Simulation summary

Task: estimate the LDA result for a bilayer of α-In2Se3-type In2S3 (fourfold side up) on α-In2Se3-type In2S3 (fourfold side down) midway between AbBcA BaCcB and AbBcA CbAaC stacking (out-of-plane pressure of 1 GPa, stacking labeled bottom to top, anions in uppercase) (remark: not checked against measurements; a layer's own planes slip at some shifts, so it may keep its form only by symmetry).
Answer: energy (enthalpy) relative to AbBcA BaCcB stacking 34.66 meV per unit cell and interlayer spacing between the facing atomic planes 2.764 Å